Simulation summary

Within rev-vdW-DF2, SiHCl₃* → SiHCl₂* + Cl* on δ-Ni₂Si(100) (axes b < a < c), Ni termination, 22.9 Ni per nm² precoverage (cell cross-section 1.05 nm^2) (remark: this method missed its lab check on clean surfaces' barriers; the saddle is mainly another motion than the bond's breaking) is found to have a reverse reaction barrier with respect to separately adsorbed products of 2.43 eV and an Ea,app (from the gas-phase reactant) of -0.77 eV. Within rev-vdW-DF2, a supported 6-atom Ni cluster on hydroxylated m-HfO₂(1̄11) bearing 2.3 terminal and 2.3 bridging OH groups per square nanometre (not reacted with the substrate) (remark: the same calculation in r2SCAN+rVV10 missed its lab check; the program warned about an electronic state) is found to have an E(heaped or upright) − E(flat-lying) of -0.95 eV. Within r2SCAN, a Ga atom (with a share of the trapped electrons; neighbours O at 1.90, 1.91, 2.09 and 2.21 Å; nearest metal In at 2.65 Å; 1.59 Å from the defect) at an O vacancy (charge 0; the missing O was bonded to 1 In and 2 Ga; nearest metals In at 1.5 Å, Ga at 1.6 Å, Ga at 2.4 Å, Zn at 2.7 Å and In at 3.4 Å) in amorphous phase of In-Ga-Zn-O with 3:1:1 cation stoichiometry (remark: not checked against measurements; a learned potential made the glass; with the core hole its sign may differ) is found to have an initial-state contribution to the Ga 1s binding energy shift from the average over Ga atoms in the defect-free film of 0.60 eV and a Ga 1s binding energy shift in the initial-state approximation, relative to the same atom without the defect of 0.45 eV. A free-standing 1.09 nm thick (110) film of Ru2Al3 (I4/mmm) (5 atomic layers) was studied in RPBE on rescaled r2SCAN geometries (remark: not checked against measurements), where its formation energy per atom relative to the parent bulk crystal at 0 K equals 0.295 eV per atom and its excess energy per unit nominal surface area at 0 K equals 1.86 J/m². Within r2SCAN+rVV10, polar orthorhombic (Pca21) ZrO2 with N on 3.12% of the anion sites and Cl on 3.12% of the anion sites (stress-free, Zr32O60N2Cl2 cell, uniform polarization reversal through the tetragonal structure) (remark: not checked against measurements) is found to have an energy barrier for polarization reversal of 76.4 meV per formula unit, an energy of the polarization-reversed state with respect to the starting state, for a fixed dopant arrangement of 8.1 meV per formula unit and a ½ΔP on switching, c-axis component of 51.4 μC/cm². Within G0W0@ωB97X-D3(BJ)//ωB97X-D3(BJ), gaseous FeI2(CO)3 (name: tricarbonyldiiodoiron) (remark: not checked against measurements; a ground state's spin is unsure) is found to have an EB of occupied level 25 (numbered from the HOMO, degenerate levels grouped) of 20.6 eV, an EB of occupied level 26 (numbered from the HOMO, degenerate levels grouped) of 20.9 eV, an EB of occupied level 27 (numbered from the HOMO, degenerate levels grouped) of 36.2 eV and an EB of occupied level 28 (numbered from the HOMO, degenerate levels grouped) of 37.0 eV. Within PBEsol on HSE06 geometries, interstitial H (charge +1; at the interface at the C face (000-1) of 4H-SiC; nearest its centre are H at 0.0 Å, N at 1.0 Å and O at 2.0 Å) in a stack of nitrided SiO₂ film on the polar 4H-SiC surfaces (remark: atoms' shifts narrowly missed their lab check; one small model of the interface) is found to have an initial-state C 1s BE with the defect minus that without it, for one atom 3.2 Å from the defect center of 0.57 eV and a mean initial-state N 1s core-level shift (CLS) in binding energy due to the defect for 2 atoms at 3.2 Å from its centre of 0.55 eV. Within DD-r2SCAN, an aluminum dopant on a titanium site in rutile (titanium dioxide) (N↑ − N↓ equivalent to 1 μB at q = 0 and 0 μB at q = -1) (remark: depends on the cell's size; such barriers missed their lab check, and real ones can be far lower) is found to have an Eb,n (classical, CC diagram, q = 0 before capture) of 0.64 eV.